DFT results

| crystal | symmetry | case | functional | remark | result |
|---|---|---|---|---|---|
| MoRu2Ni2(110) | I4mm, No. 107 | 5.5 Å thick film | v2-sregTM | - | density of states within about 0.2 eV of the Fermi level 1.265 states/eV per atom |
| Cs3YF6 | P-1 | neutral F vacancy (site 3 of 3), 30-atom cell | r2SCAN+rVV10 | - | net spin moment of the cell 1 μB |
| TaPd9Sb2 | P4/mmm, No. 123 | Zn on the Pd site (site 1 of 4), with 5.56% zinc | r2SCAN | - | density of states within about 0.4 eV of the Fermi level 0.561 states/eV per atom |
| alpha-zirconium(II) iodide | P21/m, No. 11 | 2D slab, 2L | HSE12 | - | ionization potential 4.5 eV |
| VNbO4 | P2/c, No. 13 | - | PBEsol | - | density of states within about 0.4 eV of the Fermi level 0.478 states/eV per atom; spin polarisation near the Fermi level 94.68 %; largest spin moment on one atom 1.435 μB |
| MgYAu2 | P63/mmc | (10-10) surface, 8.0 Å film | LDA | doubtful: it includes the strain energy of another functional's geometry | surface energy 1.9 J/m² |
| PdZn5 | Cmmm | - | AM05 | doubtful: it includes the strain energy of another functional's geometry | formation energy -0.2 eV per atom |
| YCuAl | P31m, No. 157 | In on the Al site, site fraction 1/9 | optB88-vdW | - | density of states within about 0.4 eV of the Fermi level 0.588 states/eV per atom |
| ScTiIr | - | thin film exposing the (001) face, film thickness ~8 Å, plane indexed on the ordered lattice, Zr replacing the outermost Sc atoms | HSE06 | - | work function 3.3 eV |
| BaPbZr2O6 | Fm-3m, No. 225 | - | r2SCAN | - | volume 15 Å³ per atom |
| La2PdNiCu | P21/m | (010) surface, 14.5 Å film | r2SCAN | - | work function 3.0 eV |
| BaPd5 | P6/mmm, No. 191 | Cu on the Pd site (8-fold site), site fraction 1/30 | r2SCAN | - | density of states within about 0.4 eV of the Fermi level 0.813 states/eV per atom |
| ZrPt4HgAu3 | Fmm2, No. 42 | - | MACE-MPA-0 (machine-learned potential) | - | elastic Debye temperature 199.8 K |
| Ba2NiF6 | - | thin film exposing the (0001) face, film thickness ~9 Å, plane indexed on the ordered lattice, Sr replacing the outermost Ba atoms | HISS | - | electron affinity 0.7 eV |
| Hf4ZnInN2 | P-6m2 | neutral Zn-on-In antisite, 32-atom cell | HSE06 | - | density of states within about 0.4 eV of the Fermi level 0.265 states/eV per atom |
| WIr2Al | P4/mmm | (110) surface, 8.0 Å film | r2SCAN | - | density of states within about 0.2 eV of the Fermi level 0.610 states/eV per atom |